First-principles data

According to r²SCAN+rVV10, a loss peak (mostly the scissor of NH2 bonded to Si) in the infrared difference spectrum (after less before, reacting groups only, field normal to the surface, 20 cm-1 line width) of the step N-HfCl(NH2)2* + NH3 → N-Hf(NH2)3* + HCl (earlier: HfCl4 binds at N-H and loses Cl as HCl, then NH3 replaces the grafted group's Cl with NH2, releasing HCl (twice)) on β-Si3N4(0001) with 6.0 NH2/nm² and 6.0 NH/nm² (computational cell 1.5 nm² in area) (remark: not checked against measurements; the product may have lower forms) has an integrated IR intensity of a single line as high as the loss peak, per cell of 23 km/mol.